{"formula": "the gas-phase protolysis B(CH3)3 + N2H4 → B(CH3)2(NHNH2) + CH4", "xc": "ωB97X-D3(BJ)", "distance between the newly bonded B and N atoms in the first product [Å]": 1.40, "B-N Mayer BO (bond formed, product 1)": 1.46, "Hirshfeld charge of B in the first product [e]": 0.17, "length of the new hydrogen–carbon bond in the second reaction product [Å]": 1.10, "H–C Mayer bond order in the second product (new bond)": 1.00}